{"formula": "Re single atom + 2 V_S2 (adjacent columns) in free-standing 1H-MoS2 monolayer", "xc": "RPBE on r2SCAN+rVV10 geometries", "remark": "the same calculation in r2SCAN+rVV10 missed its lab check", "E_TS − E_free atom for penetration through the sheet [eV]": -2.75}
{"formula": "one N atom on free-standing graphene with a six-atom hole (one ring) whose 6 rim atoms are replaced by O", "xc": "HSE06-D3(BJ) on r2SCAN+rVV10 geometries", "remark": "r2SCAN+rVV10 missed the one such barrier measured; bonds of the sheet break open; partly strain, at r2SCAN+rVV10's lattice constant", "TS energy for crossing the sheet (free-atom reference) [eV]": -1.53, "transition-state energy for crossing the sheet vs. ½ N2 [eV]": 3.34, "penetration TS energy referenced to an adatom on the defect-free sheet [eV]": -1.12}
{"formula": "isolated Hf atom on substrate-free single-layer h-BN with a 21.8° misorientation tilt boundary of pentagons and heptagons having homonuclear N-N bonds", "xc": "RPBE on r2SCAN+rVV10 geometries", "remark": "the same calculation in r2SCAN+rVV10 missed its lab check; the highest hop lies on one face, not in the crossing", "E_TS − E_free atom for penetration through the sheet [eV]": 0.18, "energy of the penetration transition state referenced to the adatom on the pristine sheet [eV]": 0.30}
{"formula": "one Si atom on an unsupported monolayer of h-BN perforated by a six-atom, one-ring pore with 6 singly H-capped rim atoms", "xc": "r2SCAN+rVV10", "remark": "not checked against measurements; roughly relaxed, and needn't be a minimum or a saddle", "energy with respect to the isolated atom, constrained at the neck of the widest channel [eV]": 0.48}
{"formula": "one Se atom on free-standing graphene with a divacancy whose 4 rim atoms are replaced by O", "xc": "RPBE-D3(0) on r2SCAN+rVV10 geometries", "remark": "r2SCAN+rVV10 missed the one such barrier measured; bonds of the sheet break open; partly strain, at r2SCAN+rVV10's lattice constant", "TS energy for crossing the sheet (free-atom reference) [eV]": 0.96}
{"formula": "one Se atom on free-standing monolayer h-BN with a 21.8° tilt boundary of pentagons and heptagons, with B-B bonds", "case": "the relaxed defect's two sides differ, and one is called the upper", "xc": "rev-vdW-DF2 on r2SCAN+rVV10 geometries", "remark": "r2SCAN+rVV10 missed the one such barrier measured; bonds of the sheet break open; partly strain, at r2SCAN+rVV10's lattice constant", "TS energy for crossing the sheet (free-atom reference) [eV]": 2.87, "penetration TS energy referenced to an adatom on the defect-free sheet [eV]": 3.53}
{"formula": "one Sr atom on free-standing monolayer 1H-MoS2 with two neighbouring empty S columns", "xc": "r2SCAN+rVV10", "remark": "this method missed its lab check", "E_TS − E_free atom for penetration through the sheet [eV]": 0.10, "energy relative to bulk Sr at the transition state for passing through [eV]": 2.08, "energy of the penetration transition state referenced to the adatom on the pristine sheet [eV]": 1.86}
{"formula": "single Nb atom on Se-deficient freestanding monolayer 1T-PtSe2, with a closest pair of Se atoms removed from the top and bottom surfaces", "xc": "r2SCAN+rVV10", "remark": "this method missed its lab check; may not be converged", "E_TS − E_free atom for penetration through the sheet [eV]": -6.00, "energy relative to bulk Nb at the transition state for passing through [eV]": 0.76}
{"formula": "single Ga atom on S-deficient freestanding monolayer 1T-ZrS2, with a closest pair of S atoms removed from the top and bottom surfaces", "xc": "rev-vdW-DF2 on r2SCAN+rVV10 geometries", "remark": "the same calculation in r2SCAN+rVV10 missed its lab check; may not be converged; the empty opening is metastable", "E_TS − E_free atom for penetration through the sheet [eV]": -1.67, "energy of the penetration transition state referenced to the adatom on the pristine sheet [eV]": 0.86}
{"formula": "Zn/1H-MoTe2 free-standing monolayer with one Te2 double vacancy, both Te atoms of a column removed (one Zn atom)", "xc": "r2SCAN+rVV10", "remark": "this method missed its lab check; the path didn't fully converge; may not be converged", "E_TS − E_free atom for penetration through the sheet [eV]": -0.36, "energy relative to bulk Zn at the transition state for passing through [eV]": 1.33, "energy of the penetration transition state referenced to the adatom on the pristine sheet [eV]": -0.15}
{"formula": "1T-PtS2 monolayer, free-standing, with one top-side S point vacancy and one Zr atom", "xc": "rev-vdW-DF2 on r2SCAN+rVV10 geometries", "remark": "the same calculation in r2SCAN+rVV10 missed its lab check", "E_TS − E_free atom for penetration through the sheet [eV]": -4.57, "energy of the penetration transition state referenced to the adatom on the pristine sheet [eV]": 1.16}
{"formula": "Zr adatom on freestanding 1H-MoS2 (monolayer) with one Mo atom substituted by Re", "xc": "RPBE on r2SCAN+rVV10 geometries", "remark": "the same calculation in r2SCAN+rVV10 missed its lab check", "E_TS − E_free atom for penetration through the sheet [eV]": -0.87, "energy of the penetration transition state referenced to the adatom on the pristine sheet [eV]": 1.65}